Calculated properties

| crystal | symmetry | theory | result |
|---|---|---|---|
| CaAuGaAl | C2/m, no. 12 | r2SCAN | C44 70.1 GPa; C55 50.6 GPa; C66 40.7 GPa; C15 0.5 GPa; C25 2.3 GPa; C35 3.8 GPa |
| indium sulfide bromide | P3m1, no. 156 | r2SCAN+rVV10 | enthalpy of formation -0.88 eV/atom |
| iodine monochloride | P21/c, no. 14 | HSE06 | calculated minimum vertical gap between the valence and conduction bands 2.78 eV; calculated fundamental gap including spin–orbit effects 2.59 eV; calculated minimum vertical band gap in the presence of SOC 2.66 eV |
| K2TlNpO5 | Immm, no. 71 | r2SCAN+SOC | valence-band spin splitting 0.00 meV; α (VB spin splitting) 0.00 eV Å; conduction band spin-splitting energy 0.00 meV; k-linear conduction-band spin-splitting coefficient 0.00 eV Å |
| RbTlIrCl6 | P312, no. 149 | r2SCAN+rVV10 | magnetic moment 0.00 μB per atom |
| NdAgPb | P63mc, no. 186 | r2SCAN | bulk modulus K 67 GPa |
| Pd6PtSi | R-3, no. 148 | r2SCAN | mean net atomic charge of Pd from Bader analysis -0.24 e; mean net atomic charge of Pt from Bader analysis -0.30 e; mean net atomic charge of Si from Bader analysis 1.72 e |
| BaMnP2O7 | P21/c, no. 14 | r2SCAN+U shifted to the HSE06 gap | long-wavelength index of refraction 1.65; ε_inf 2.71; refractive index at 589 nm 1.66; birefringence in the long-wavelength limit 0.019; refractive-index anisotropy at 589 nm 0.020; Abbe number Vd 69 |